Calculated properties

Compound & Case & Theory & Remark & Result \\
\hline
clean Si(100)-p(2×2) surface with asymmetric dimers & Si atom (in SiH3; bonded to 3 H, and to Si of the surface) of reacted SiH3(NMe2) (split into SiH3 (on Si) and C2H6N (on Si)), 0.85 nm⁻² coverage & r2SCAN on r2SCAN+rVV10 geometries & other products may be lower & Bader charge of Si (ground state) 2.02 e; Bader charge of Si (with the core hole, counting its charge) 0.85 e; adsorbate's gain of Bader electrons with the core hole (which overstates the charge transfer) 0.92 \\
lone Co ad-atom on Ir(100) & - & PBEsol & the same calculation in r2SCAN+rVV10 missed its lab check on metal adatoms & adsorption energy from the free atom (negative if bound) -5.568 eV \\
the reaction RuH(PF3)2* → RuH(PF3)* + PF3* on Ru/Si-terminated CsCl-type RuSi(110) & - & harmonic transition-state theory on optB88-vdW//rev-vdW-DF2 & the same calculation in rev-vdW-DF2 missed its lab check on barriers & log10 of the forward rate constant in s⁻¹ (200 °C) 2.6; log10 of the forward rate constant in s⁻¹ (300 °C) 4.4; log10 of the forward rate constant in s⁻¹ (400 °C) 5.6; log10 of the backward rate constant in s⁻¹ (300 °C, per site at unit coverages) 5.1 \\
α-quartz SiO2 & H_i-Sn_Si, charge 0, spin 1/2, about C1 symmetry, nucleus: O with 2 Si at 1.62 Å, 3.4 Å from the atom with the most spin & HSE06 & - & net p spin on the atom (in its PAW sphere) 0.005 electrons \\
2H-WSe2 & Mg_i & HSE06 & a lower state may be missing; a less sure level; this method missed its lab check & transition level above valence band (+2/+1) 1.07 eV; transition level below conduction band (+2/+1) 0.45 eV \\
gas-phase dissociative electron attachment e⁻ + BMe2(NEtMe) → BMe(NEtMe)⁻ + CH3 & - & ωB97M-V//ωB97X-D3(BJ) & not checked against measurements & thermochemical threshold energy at 0 K 4.48 eV \\
wz-Al0.67Sc0.33N with a cation-site Lu concentration of 12.5% & zero external stress, random alloy modelled by one Al26Sc16Lu6N48 SQS, no domain walls & r2SCAN & not checked against measurements & piezoelectric constant e33 2.84 C/m²; piezoelectric constant e31 -0.77 C/m²; piezoelectric constant e15 -0.19 C/m²; piezoelectric constant e31,f of a clamped film -2.90 C/m² \\
additional Cu atom in phosphosilicate glass (PSG) containing one P atom for every eight Si atoms & charge state q = +1, arithmetic mean over cells & r2SCAN & the glass is a bond-switching model & Bader charge of Cu (at the start of migration) 0.76 e; net spin moment (at the start of migration) 0 μB; distance from Cu to its nearest atom (at the start of migration) 1.90 Å; strain energy of the glass (at the start of migration) 0.55 eV \\
a-InGaZnO4 obtained at a quenching rate of 270 K ps⁻¹ & O atom (bonded to 1 In and 2 Zn; 3.23 Å from the defect) at interstitial H (charge +1; as a hydroxyl; nearest metals In at 2.4 Å, In at 2.6 Å, Zn at 2.8 Å, Zn at 2.8 Å and Ga at 2.8 Å) & LAK on r2SCAN geometries & such values missed their lab check; a learned potential made the glass & quadrupole coupling C_Q of ¹⁷O 4.91 MHz \\
amorphous In-Ga-Zn-O (In:Ga:Zn = 1:1:2) & O atom (bonded to 1 In, 1 Ga and 2 Zn; to 1 In, 1 Ga and 1 Zn without the defect; 3.96 Å from the defect) at an O vacancy holding two H (charge +2; as one H on metal and a hydroxyl; the missing O was bonded to 2 In and 2 Zn; nearest metals In at 2.0 Å, Zn at 2.5 Å, In at 2.8 Å, Zn at 3.1 Å and Zn at 3.5 Å) & r2SCAN & such values missed their lab check; a learned potential made the glass & quadrupole coupling C_Q of ¹⁷O -2.74 MHz; field-gradient asymmetry η 0.51 \\
gaseous SnF2I⁺ & singlet, cation of: difluoroiodotin & ωB97X-D3(BJ) & - & harmonic wavenumber (mode 1 of 6 in ascending order) 88 cm-1; harmonic wavenumber (mode 2 of 6 in ascending order) 124 cm-1; harmonic wavenumber (mode 3 of 6 in ascending order) 170 cm-1; harmonic wavenumber (mode 4 of 6 in ascending order) 261 cm-1; harmonic wavenumber (mode 5 of 6 in ascending order) 719 cm-1; harmonic wavenumber (mode 6 of 6 in ascending order) 727 cm-1 \\
Si0.5Ge0.5(100)-(2×1):H (one H per dimer atom) & etch step (*Ge)(*Si)Si(OH)2 + H2O(g) → (*Ge)Si(OH)3 + *SiH (H2O breaking the Si-Si back bond; once the site has reacted with 1 H2O), at the Si that starts bonded to O at 1.64, O at 1.65, Si at 2.36 and Ge at 2.41 Å, whose 2.36 Å bond breaks, 1.22 nm² cell & HSE06-D3(BJ)//r2SCAN+rVV10 & not checked against measurements; one random arrangement of the alloy & adsorption energy before reaction (negative if bound) -0.46 eV; reaction energy (from the separated reactants to the product) -0.79 eV \\
B4 ZnO & S_O, neutral charge state & HSE06 (partly with r2SCAN force constants) + T-matrix & not checked against measurements & resonant phonon-scattering frequency 2.6 THz \\
ZrO2(-111) (monoclinic, clean surface) & surface Zr atom (bonded to 6 O, and to F and C of the adsorbate; 1.2 Å below the adsorbate-free surface's top heavy atom) beside reacted hexafluorobutadiene (split into C4F4 (on O and Zr) and 2 × F (on Zr)), 0.75 nm⁻² coverage & r2SCAN+rVV10 & other products may be lower & shortest bond length Zr-O 2.03 Å; longest bond length Zr-O 2.44 Å; bond length Zr-F (to the adsorbate) 2.10 Å; bond length Zr-C (to the adsorbate) 2.44 Å \\
gas-phase protolysis Al(CH3CH(CH3)O)(CH3)2 + HCOOH → Al(HCOO)(CH3)2 + CH3CH(CH3)OH & - & ωB97X-D3(BJ) & - & reaction entropy at 298 K and 1 bar -21.3 J/(mol K); zero-point contribution to the reaction enthalpy 1.8 kJ/mol \\
β-Si3N4(0001) slab capped with 6.0 NH2/nm² and 6.0 NH/nm² & etch step (*N)2SiF2 + H2S(g) → (*N)SiF2(SH) + *NH (H2S breaking the Si-N back bond; once the site has reacted with 1 HF; the site also has a dative bond to *NH2), lateral cell size: 1.50 nm² & HSE06-D3(BJ)//r2SCAN+rVV10 & not checked against measurements & adsorption energy before reaction (negative if bound) -0.42 eV; reaction energy (from the separated reactants to the product) 0.09 eV \\
one Cs atom on free-standing pristine monolayer 1H-TaS2 & - & r2SCAN+rVV10 on rev-vdW-DF2 geometries & this method missed its lab check; noisy, as this method makes the sheet falsely magnetic & binding energy (at its deepest site, against the free atom, positive if bound) 3.72 eV; energy relative to the free atom (at the transition state for passing through) 9.30 eV \\
S-substituted InP (F-43m, 3.12% S occupancy on the P site, 6.1×10²⁰ cm⁻³) & ordered neutral dopants, r2SCAN+rVV10 lattice parameters of the pristine host, spin-orbit coupling neglected & HSE06 on r2SCAN geometries & not checked against measurements & Fermi level above the conduction band edge (undoped host with as many electrons in rigid bands) 0.979 eV; density of states at the Fermi level (undoped host with as many electrons in rigid bands) 3.7e+21 per eV per cm³ \\
gas-phase reaction NiCp2 → NiCp + Cp & - & a collision-limit estimate on r2SCAN-D4//PBE0-D3(BJ) & not checked against measurements & log10 of an upper bound on the high-pressure rate constant in s⁻¹ (200 °C) -20.6; log10 of an upper bound on the high-pressure rate constant in s⁻¹ (300 °C) -13.5; log10 of an upper bound on the high-pressure rate constant in s⁻¹ (400 °C) -8.5 \\
isolated Al⁰–In⁰ atom pair & In → Al (at rest), vs. E_lab, classical scattering on the repulsive part of V(r), lowest state found & scalar-relativistic r2SCAN & not checked against measurements & nuclear stopping cross section (at 526 eV) 612 eV Å²; nuclear stopping cross section (at 1577 eV) 1120 eV Å²; nuclear stopping cross section (at 5255 eV) 1870 eV Å²; nuclear stopping cross section (at 15766 eV) 2670 eV Å² \\
amorphous Ga2O3 & O atom (bonded to 3 Ga; 2.74 Å from the defect) at interstitial H (charge +1; as a hydroxyl; nearest metals Ga at 2.4 Å, Ga at 2.5 Å, Ga at 3.0 Å, Ga at 3.3 Å and Ga at 3.4 Å) & HSE06 on r2SCAN geometries & such values missed their lab check; a learned potential made the glass & quadrupole coupling C_Q of ¹⁷O 4.16 MHz \\
monoclinic P21/c Hf0.5Zr0.5O2 with 6.25% cation-site Al doping and 1.56% of O sites vacant for charge compensation & in-plane cell vectors of the polar phase's (111) plane scaled by +3% biaxial strain, own orientation of lowest energy, one special quasi-random Hf15Zr15Al2O63 cell & PBEsol & not checked against measurements & mean static permittivity (at fixed strain) 22.3; static permittivity normal to the film (at fixed strain, with its long axis at about 55° to the film's normal, its twofold axis at about 55° to the film's normal and the normal within its obtuse angle) 19.8; mean optical permittivity 5.14; lowest principal static permittivity (at fixed strain) 17.6; middle principal static permittivity (at fixed strain) 21.5; highest principal static permittivity (at fixed strain) 27.7 \\
polar orthorhombic (Pca21) HfO2 & (111)-oriented film, -1% biaxial strain & r2SCAN+rVV10 & - & effective coordination number of Hf 6.8; mean bond length of Hf 2.125 Å; effective coordination number of O 3.4; mean bond length of O 2.123 Å \\
Co/Si-terminated CoSi(100) with adsorbed CH2CN & - & RPBE//rev-vdW-DF2 & the same calculation in rev-vdW-DF2 missed its lab check & formation energy (against CH4(g), NH3(g) and H2(g)) 3.65 eV \\
amorphous In-Ga-Zn oxide (In:Ga:Zn = 3:1:1) & Ga atom (bonded to 4 O; 1.92 Å from the defect) at an O vacancy (charge +2; the missing O was bonded to 2 In and 1 Ga; nearest metals Ga at 1.9 Å, In at 2.2 Å, In at 2.2 Å, In at 3.4 Å and In at 3.8 Å) & LAK on r2SCAN geometries & such values missed their lab check; a learned potential made the glass; includes a lasting rearrangement of the glass; the sign means little, as η is near 1 & quadrupole coupling C_Q of ⁷¹Ga 16.8 MHz \\
bare W(110) slab & reaction PC4H11O3* → PC4H10O2* + HO* at a full inhibitor layer of butylphosphonic acid (bound by BuPO3H2 → PC4H10O3* + ½ H2; 5.4 per nm²), 1.48 nm² periodic slab model & r2SCAN+rVV10 & this method missed its lab check on layers' densities and losses; an unconfirmed saddle; other bonds change too; the initial surface has a lower form & activation barrier 0.59 eV \\
aqueous conversion of [Fe(C6H6O7)(H2O)4]⁺ (octahedral, sextet, ligand bound by 1 alcohol O and 1 carboxyl O, protonated at carboxyl O ×2) to [Fe(C6H7O7)(OH)(H2O)4]⁺ (octahedral, sextet, ligand bound by 1 carboxyl O, protonated at alcohol O and carboxyl O ×2) & balanced by liquid water; ligand, in any protonation state: citrate & PBE0-D3(BJ)/SMD//B3LYP-D4 with no outer waters & not checked against measurements & standard Gibbs energy change at 25 °C 22.7 kJ/mol \\
bare TiN(100) surface & O atom (bonded to C, and to Ti of the surface; O-C 1.17 Å, O-surface Ti 2.46 Å; one of 3 alike) of intact adsorbed Mo(CO)6, 0.86 nm⁻² coverage & PBEsol ΔSCF on r2SCAN+rVV10 geometries & not checked against measurements & core-level O 1s binding-energy shift (relative to O bonded to C in gaseous hexacarbonylmolybdenum, after adding the adsorbate-free surface's work function) -3.54 eV \\
bare Mo(110) slab & reaction HfCl4 → HfCl3* + Cl* at a full inhibitor layer of 3-hexyne (bound by hexyne → C6H9* + ½ H2; 3.3 per nm²), less one molecule per cell,, surface cell area 1.54 nm², p = 10 Pa & transition-state theory on optB88-vdW//r2SCAN+rVV10 & not checked against measurements; from a constrained structure, not a true saddle; the rate leaves out the wait in a deeper state, so may be far too fast; the top may be a constrained point on the way into the layer; with estimated vibrations & Arrhenius activation energy of the reaction from the adsorbed state (250 °C) 0.46 eV; log10 of the rate constant of the reaction from the adsorbed state in s⁻¹ (250 °C) 8.4; log10 of the reverse rate constant in s⁻¹ (250 °C) -1.4; log10 of the reaction probability per collision (250 °C) -2.9 \\
amorphous Al2O3 with 7.2 F per nm² & F atom (bonded to Si) of intact adsorbed SiF4, coverage 0.90 per nm² & HSE06 ΔSCF on r2SCAN+rVV10 geometries & not checked against measurements; one small patch, and a learned potential made the glass; the surface is metastable, as it has a lower form; at best metastable, as a reacted form is lower; a bond of the surface opens & core-level F 1s binding-energy shift (relative to F bonded to Si in gaseous SiF4) -1.26 eV \\
gaseous Sb4 & name: tetraantimony & binary-encounter-Bethe (BEB) theory on Hartree-Fock orbitals with an ωB97M-V threshold & not checked against measurements & electron-impact ionization rate coefficient (Maxwellian electrons, kT = 2 eV) 2.9e-15 m³/s; electron-impact ionization rate coefficient (Maxwellian electrons, kT = 3 eV) 1.6e-14 m³/s; electron-impact ionization rate coefficient (Maxwellian electrons, kT = 5 eV) 6.8e-14 m³/s; electron-impact ionization rate coefficient (Maxwellian electrons, kT = 10 eV) 2.4e-13 m³/s \\
rupture of the silicon–oxygen bond of the low-k organosilicate model compound Si(CH3)2F-OSiH3 by H3PO4 in an aqueous medium & associative attack at 1 molar etchant, with 3 more water molecules included explicitly & ωB97M-V/SMD//B3LYP-D4 & this method missed its lab check & gas-phase electronic part of the Gibbs energy barrier at 25 °C -6.5 kJ/mol; continuum solvation part of the Gibbs energy barrier at 25 °C 32.9 kJ/mol; zero-point part of the Gibbs energy barrier at 25 °C 2.0 kJ/mol; thermal enthalpy part of the Gibbs energy barrier at 25 °C -5.1 kJ/mol; entropic (-TΔS) part of the Gibbs energy barrier at 25 °C 66.5 kJ/mol \\